| Compound | Symmetry | Method | Remark | Orientationally averaged effective hole mass (harmonic average) [m0] |
|---|---|---|---|---|
| NiPbTh | No. 216 | DFT-LDA | doubtful: the gap is so narrow that the bands may be inverted | 0.295 |